Simulation summary

NbHfSe₄, substitutional Br impurity at the Se site (next to 1 Hf and 2 Nb) in a sheet, x_Br = 12.5% by DFT (PBEsol) (remark: doubtful: the cells may differ in a second way, such as a distortion that only some of them made, so their differences needn't come from the stated change) -> density of states within about 0.4 eV of the Fermi level 0.410 states/eV per atom
tetragonal Mo₂Zr (space group I4₁/amd, tetragonal), neutral antisite Zr on the Mo sublattice, biaxial ε_∥ = -0.8% on (001), 24 atoms/cell by DFT (PBEsol) -> density of states within about 0.4 eV of the Fermi level 0.689 states/eV per atom
CrNb3S6 (space group P6322) by DFT (PBEsol) -> density of states within about 0.4 eV of the Fermi level 0.265 states/eV per atom, spin polarisation near the Fermi level 47.95 %, largest spin moment on one atom 2.455 μB
HfTiN2 (space group P4/mmm), neutral Hf vacancy, 32-atom cell by r2SCAN meta-GGA -> density of states within about 0.4 eV of the Fermi level 0.363 states/eV per atom
triclinic MoVS₄ (space group P1̄, triclinic) by DFT-LDA -> density of states within about 0.4 eV of the Fermi level 0.542 states/eV per atom
orthorhombic Ni₃Pt₃Fe₂ (space group Pmm2, orthorhombic), neutral vacant Fe site (site 1 of 2), 32-atom supercell by DFT (PBEsol) -> density of states within about 0.4 eV of the Fermi level 0.899 states/eV per atom, spin polarisation near the Fermi level -38.17 %, net spin moment of the cell 34.41 μB, largest spin moment on one atom 3.045 μB
rhombohedral Zr₃CN (space group R3c, rhombohedral) by DFT-LDA -> density of states within about 0.4 eV of the Fermi level 0.620 states/eV per atom
SrPtAs (space group P63/mmc), Ca substituting for Sr, 12.5% Ca by r2SCAN meta-GGA (remark: doubtful) -> density of states within about 0.4 eV of the Fermi level 0.495 states/eV per atom